Calculated properties

Crystal; Symmetry; System; Functional; Density of states within about 0.2 eV of the Fermi energy [states/eV per atom]
Au4HfSc; P4/mmm, No. 123; (110)-oriented surface, film 7.5 angstroms in thickness; r²SCAN; 0.567
Mo2C; Pnnm, No. 58; (010)-oriented surface, film 7.8 angstroms in thickness; GGA-PBEsol; 0.818